Task: estimate the rev-vdW-DF2//r²SCAN+rVV10 result for the reaction O-[C5H10F3Si]* + Hf(NMe2)4 → O-Hf(NMe2)3* + [C5H10F3Si]NMe2 (Hf(NMe2)4 = tetrakis(dimethylamido)hafnium) at a full inhibitor layer of (dimethylamino)dimethyl(3,3,3-trifluoropropyl)silane (bound by SiMe2(C2H4CF3)(NMe2) + H* → SiC5H10F3* + C2H7N; 1.7 per nm²), less one molecule per cell, on non-crystalline HfO$_{2}$ with 6.7 surface OH groups per square nanometer (supercell area of 1.19 nm²) (remark: not checked against measurements; one patch of a glass that a learned potential made).
Answer: reaction energy (from the separated reactants to the adsorbed products) -1.14 eV

Task: estimate the rev-vdW-DF2//r²SCAN+rVV10 result for the reaction Hf(NEtMe)4 → Hf(NEtMe)3* + NEtMe* (opening one of the surface's Si-N bonds; Hf(NEtMe)4 = tetrakis(ethylmethylamido)hafnium) on Si$_{3}$N$_{4}$ (amorphous, 4.3 F and 4.3 NH per nm² of surface) (supercell area of 1.16 nm²) (remark: not checked against measurements; its edge-sharing tetrahedra may be unusually reactive; one patch of a glass that a learned potential made; the slab has a lower form).
Answer: reaction energy (from the separated reactants to the adsorbed products) -1.29 eV